## MgO in Fm-3m, C on O's site, charge +4, C relaxed off the site, like an interstitial beside a vacancy
r²SCAN + T-matrix results
remark: not checked against measurements; the defect's scattering is probably a little low; a charged defect's resonance can depend on the cell's size
lowest resonant phonon-scattering frequency (sharp or broad, from the scattering phase shifts): 4.7 THz

## GaInO$_4$Zn in R3m, rhombohedral, Zr dopant on a Zn site (Zr$_{Zn}$), ordered host, defect in charge state +2
PBEsol (partly with r²SCAN force constants) + T-matrix results
remark: not checked against measurements; the defect's scattering is probably a little low; a charged defect's resonance can depend on the cell's size; the real, disordered material conducts heat much less well
lowest resonant phonon-scattering frequency (sharp or broad, from the scattering phase shifts): 2.5 THz